{"compound": "CaSb₂F₁₂", "space_group": "P-1", "method": "r2SCAN+rVV10", "elastic constant (C45) [GPa]": 1.6, "elastic constant (C46) [GPa]": -3.9, "elastic constant (C56) [GPa]": 4.4}
{"compound": "La3Ir4Al7", "space_group": "C2/m", "method": "r2SCAN", "elastic constant (C11) [GPa]": 166, "elastic constant (C12) [GPa]": 88.3, "elastic constant (C13) [GPa]": 65.6, "elastic constant (C22) [GPa]": 179, "elastic constant (C23) [GPa]": 94.8, "elastic constant (C33) [GPa]": 165}
{"compound": "Ba₃P₄O₁₃ (barium tetrapolyphosphate)", "space_group": "P1", "method": "r2SCAN", "elastic constant (C11) [GPa]": 75.5, "elastic constant (C12) [GPa]": 47.1, "elastic constant (C13) [GPa]": 25.5, "elastic constant (C22) [GPa]": 107, "elastic constant (C23) [GPa]": 36.7, "elastic constant (C33) [GPa]": 100}
{"compound": "Al₄Tc", "space_group": "Cm", "method": "r2SCAN", "elastic constant (C46) [GPa]": 2.3}
{"compound": "Ba2ScMg2Bi4", "space_group": "C2/m", "method": "r2SCAN+rVV10", "elastic constant (C46) [GPa]": 6.5}
{"compound": "C7H6CuMo2N4O7", "space_group": "P-1", "method": "r2SCAN+rVV10", "elastic constant (C45) [GPa]": -1.3, "elastic constant (C46) [GPa]": -6.1, "elastic constant (C56) [GPa]": -1.0}
{"compound": "AlFeY", "space_group": "Imma", "method": "r2SCAN", "elastic constant (C44) [GPa]": 64.7, "elastic constant (C55) [GPa]": 45.6, "elastic constant (C66) [GPa]": 52.4}
{"compound": "MnK₂H₉", "space_group": "P-62m", "method": "r2SCAN", "elastic constant (C11) [GPa]": 33.8, "elastic constant (C12) [GPa]": 17.2, "elastic constant (C13) [GPa]": 13.6, "elastic constant (C33) [GPa]": 32.0, "elastic constant (C44) [GPa]": 10.8}
{"compound": "PtPdNbTa", "space_group": "P4mm", "method": "r2SCAN", "elastic constant (C11) [GPa]": 266, "elastic constant (C12) [GPa]": 243, "elastic constant (C13) [GPa]": 169, "elastic constant (C33) [GPa]": 314, "elastic constant (C44) [GPa]": 115, "elastic constant (C66) [GPa]": 107}
{"compound": "BiSb₃Te₆", "space_group": "P2₁/m", "method": "r2SCAN+rVV10", "elastic constant (C11) [GPa]": 44.8, "elastic constant (C12) [GPa]": 19.6, "elastic constant (C13) [GPa]": 23.2, "elastic constant (C22) [GPa]": 61.8, "elastic constant (C23) [GPa]": 12.4, "elastic constant (C33) [GPa]": 25.7}
{"compound": "Au₂CaSrP₂", "space_group": "P-3m1", "method": "r2SCAN", "elastic constant (C11) [GPa]": 168, "elastic constant (C12) [GPa]": 71.5, "elastic constant (C13) [GPa]": 33.4, "elastic constant (C33) [GPa]": 97.1, "elastic constant (C44) [GPa]": 32.8, "elastic constant (C14) [GPa]": 5.2}
{"compound": "AuPd₅As₂", "space_group": "Immm", "method": "r2SCAN", "elastic constant (C11) [GPa]": 159, "elastic constant (C12) [GPa]": 131, "elastic constant (C13) [GPa]": 125, "elastic constant (C22) [GPa]": 167, "elastic constant (C23) [GPa]": 139, "elastic constant (C33) [GPa]": 197}
{"compound": "MnBa₂Te₃", "space_group": "Cmcm", "method": "r2SCAN+rVV10", "remark": "elastically unstable", "elastic constant (C44) [GPa]": -2.2, "elastic constant (C55) [GPa]": 18.6, "elastic constant (C66) [GPa]": 22.9}
{"compound": "SnCrRh₂", "space_group": "I4/mmm", "method": "r2SCAN", "elastic constant (C11) [GPa]": 281, "elastic constant (C12) [GPa]": 113, "elastic constant (C13) [GPa]": 158, "elastic constant (C33) [GPa]": 279, "elastic constant (C44) [GPa]": 116, "elastic constant (C66) [GPa]": 119}
{"compound": "C₆H₅N₂Cl", "space_group": "P-1", "method": "r2SCAN+rVV10", "elastic constant (C24) [GPa]": 0.7, "elastic constant (C25) [GPa]": -0.5, "elastic constant (C26) [GPa]": -0.7, "elastic constant (C34) [GPa]": 4.9, "elastic constant (C35) [GPa]": 3.1, "elastic constant (C36) [GPa]": 0.6}
{"compound": "Nb₂CoMg₂O₈", "space_group": "C2/c", "method": "r2SCAN+U", "elastic constant (C44) [GPa]": 78.0, "elastic constant (C55) [GPa]": 60.0, "elastic constant (C66) [GPa]": 56.4, "elastic constant (C15) [GPa]": -14.7, "elastic constant (C25) [GPa]": -6.1, "elastic constant (C35) [GPa]": -27.0}
{"compound": "IrTe2", "space_group": "Pa-3", "method": "r2SCAN", "elastic constant (C11) [GPa]": 223, "elastic constant (C12) [GPa]": 69.2, "elastic constant (C44) [GPa]": 52.4}
{"compound": "Cu2PtO4", "space_group": "C2/m", "method": "r2SCAN", "elastic constant (C46) [GPa]": -19.6}
{"compound": "RhSrF₆", "space_group": "R-3", "method": "r2SCAN", "elastic constant (C11) [GPa]": 83.4, "elastic constant (C12) [GPa]": 34.7, "elastic constant (C13) [GPa]": 27.8, "elastic constant (C33) [GPa]": 131, "elastic constant (C44) [GPa]": 26.1, "elastic constant (C14) [GPa]": 0.4}
{"compound": "SnPdAs", "space_group": "P2₁/c", "method": "r2SCAN", "elastic constant (C46) [GPa]": -0.6}
{"compound": "Ni₃O₄", "space_group": "C2/m", "method": "r2SCAN+U", "elastic constant (C44) [GPa]": 85.1, "elastic constant (C55) [GPa]": 69.1, "elastic constant (C66) [GPa]": 80.5, "elastic constant (C15) [GPa]": -10.6, "elastic constant (C25) [GPa]": 6.5, "elastic constant (C35) [GPa]": -13.4}
{"compound": "Sc4RhIr3", "space_group": "I4/mmm", "method": "r2SCAN", "elastic constant (C11) [GPa]": 275, "elastic constant (C12) [GPa]": 114, "elastic constant (C13) [GPa]": 132, "elastic constant (C33) [GPa]": 253, "elastic constant (C44) [GPa]": 80.5, "elastic constant (C66) [GPa]": 61.0}
{"compound": "Y6RuS4", "space_group": "Cmcm", "method": "r2SCAN", "elastic constant (C11) [GPa]": 148, "elastic constant (C12) [GPa]": 67.7, "elastic constant (C13) [GPa]": 46.8, "elastic constant (C22) [GPa]": 131, "elastic constant (C23) [GPa]": 51.8, "elastic constant (C33) [GPa]": 150}
{"compound": "PdNi₂F₈", "space_group": "C2/m", "method": "r2SCAN+U", "elastic constant (C11) [GPa]": 149, "elastic constant (C12) [GPa]": 40.1, "elastic constant (C13) [GPa]": 55.4, "elastic constant (C22) [GPa]": 186, "elastic constant (C23) [GPa]": 51.9, "elastic constant (C33) [GPa]": 146}
{"compound": "V₃SrO₇", "space_group": "Pnma", "method": "r2SCAN+U", "elastic constant (C11) [GPa]": 24.6, "elastic constant (C12) [GPa]": 41.7, "elastic constant (C13) [GPa]": 5.5, "elastic constant (C22) [GPa]": 217, "elastic constant (C23) [GPa]": 35.1, "elastic constant (C33) [GPa]": 158}
{"compound": "GaPd₂Ca₂", "space_group": "C2/c", "method": "r2SCAN", "elastic constant (C44) [GPa]": 26.3, "elastic constant (C55) [GPa]": 36.9, "elastic constant (C66) [GPa]": 35.9, "elastic constant (C15) [GPa]": -12.0, "elastic constant (C25) [GPa]": 5.5, "elastic constant (C35) [GPa]": -10.9}
{"compound": "In₂Co₂Y₂C", "space_group": "C2/m", "method": "r2SCAN", "elastic constant (C11) [GPa]": 128, "elastic constant (C12) [GPa]": 52.4, "elastic constant (C13) [GPa]": 50.5, "elastic constant (C22) [GPa]": 115, "elastic constant (C23) [GPa]": 97.5, "elastic constant (C33) [GPa]": 115}
{"compound": "Pb2BiAuTe2S3", "space_group": "Pmmn", "method": "r2SCAN+rVV10", "elastic constant (C44) [GPa]": 7.6, "elastic constant (C55) [GPa]": 8.7, "elastic constant (C66) [GPa]": 56.0}
{"compound": "Fe₂HPO₃F₂", "space_group": "Pnma", "method": "r2SCAN+U", "elastic constant (C44) [GPa]": 32.3, "elastic constant (C55) [GPa]": 32.3, "elastic constant (C66) [GPa]": 40.2}
{"compound": "CoGd₆Cl₁₀", "space_group": "P-1", "method": "r2SCAN+rVV10", "elastic constant (C11) [GPa]": 57.5, "elastic constant (C12) [GPa]": 8.4, "elastic constant (C13) [GPa]": 13.4, "elastic constant (C22) [GPa]": 58.1, "elastic constant (C23) [GPa]": 7.5, "elastic constant (C33) [GPa]": 49.2}
{"compound": "Ni₂Fe", "space_group": "C2/m", "method": "r2SCAN", "elastic constant (C46) [GPa]": 2.8}
{"compound": "C₇H₁₃O₈N", "space_group": "P1", "method": "r2SCAN+rVV10", "elastic constant (C24) [GPa]": 6.7, "elastic constant (C25) [GPa]": -6.1, "elastic constant (C26) [GPa]": -17.4, "elastic constant (C34) [GPa]": 4.3, "elastic constant (C35) [GPa]": -6.9, "elastic constant (C36) [GPa]": -4.7}